Simulation summary

| crystal | symmetry | method | bare plasma frequency ω$_{pl}$ [eV] | root mean square (RMS) electron velocity on the Fermi surface [×10⁵ m/s] | ρ·λ [×10⁻¹⁶ Ω m²] | smallest principal plasma frequency [eV] | plasma frequency along the direction where it is highest [eV] | ρλ along the most favorable axis [×10⁻¹⁶ Ω m²] |
|---|---|---|---|---|---|---|---|---|
| Pd12Pt3In | P4/mmm | r²SCAN | 4.40 | 2.91 | 9.52 | 3.53 | 4.77 | 8.14 |
| Y3ThRu4 | R-3m | r²SCAN | 4.37 | 5.72 | 15.4 | 4.34 | 4.38 | 14.8 |
| Ba$_2$Au$_4$GaSn$_3$ | P$\bar{4}$m2 | r²SCAN | 4.74 | 7.07 | 16.1 | 3.67 | 5.19 | 13.4 |
| GeVSe$_3$ | P2$_1$/m | r2SCAN+rVV10 | 0.63 | 2.02 | 289 | 0.20 | 0.88 | 170 |
| Sr$_2$Mg$_5$Au$_3$ | Cmc2$_1$ | r²SCAN | 3.52 | 4.70 | 20.3 | 2.73 | 4.57 | 12.5 |
| Ti$_4$NiRu$_3$ | Pmmm | r²SCAN | 3.57 | 4.49 | 18.3 | 2.57 | 4.07 | 14.5 |
| Sr2AgZn3 | Cm | r²SCAN | 3.56 | 4.22 | 19.1 | 3.18 | 4.10 | 17.5 |
| Sr$_2$AgGa$_5$ | Cmcm | r²SCAN | 3.36 | 5.26 | 24.7 | 2.26 | 4.01 | 16.9 |
| VIrPtZn | P4mm | r²SCAN | 4.22 | 5.08 | 14.9 | 3.19 | 4.65 | 12.3 |
| Zr2Nb3Ru | P63/mmc | r²SCAN | 3.20 | 3.60 | 18.6 | 2.88 | 3.35 | 17.2 |
| orthorhombic dimanganese boride | Fddd | r²SCAN | 1.42 | 1.82 | 50.8 | 0.84 | 1.78 | 34.8 |
| La$_3$PSe$_2$ | C2/c | r2SCAN+rVV10 | 4.12 | 6.48 | 19.6 | 3.82 | 4.31 | 18.1 |